Ba7PtAu4 (space group Cm, No. 8) by r²SCAN → electrons per atom (filled shells, Ba 5p) 6.0, band centre from the Fermi level (filled shells, Ba 5p) -14.32 eV, electrons per atom (filled shells, Pt 5d) 9.5, band centre from the Fermi level (filled shells, Pt 5d) -2.89 eV, electrons per atom (filled shells, Au 5d) 9.9, band centre from the Fermi level (filled shells, Au 5d) -4.67 eV